Calculated properties

We ran r²SCAN on Y3Rh9B2As (P-3m1) and found that its interband ε2 (0.5 eV) is 6.3, its interband ε2 (0.75 eV) is 7.7, its interband ε2 (1 eV) is 21, its interband ε2 (1.25 eV) is 32, its interband ε2 (1.5 eV) is 39 and its interband ε2 (2 eV) is 27.